DFT results

We ran r2SCAN meta-GGA on B solute at the Σ13 (431)/[-111] symmetrical tilt grain boundary of bcc W (most stable solute configuration, Γ = 1/1.02 atoms/nm²) and found that its shortest B-W distance from the solute is 2.20 Å, its B solute charge from Bader analysis is -1.07 e and its Voronoi polyhedral volume of the B solute atom is 11.8 Å³.